With rVV10, we obtain for HfSSe (space group P3m1) (under an applied pressure of 0.5 GPa) a lowest optical phonon at the zone centre (negative if imaginary) of 20.28 cm⁻¹.